Simulation summary

compound & symmetry & method & computed electronic band gap [eV] \\
\hline
Li$_{4}$Pb$_{2}$SnGeS$_{4}$Se$_{4}$ & P2, #3 & HSE & 2.53 \\